Calculated properties

DD-RSH-CAM gives a Zn_{W} center in tungsten oxide (WO3) (P2_1/c, #14) (remark: this charge state isn't settled) a d_min(Zn–O), q = -1 of 1.90 angstrom, an off-center displacement of Zn (charge state -1) of 0.51 angstrom, a d_min(Zn–O), q = -4 of 1.98 angstrom and an off-center displacement of Zn (charge state -4) of 0.08 angstrom.